First-principles data

r²SCAN run on AuCoS2 (space group No. 166) finished: enthalpy of formation = -0.46 eV atom⁻¹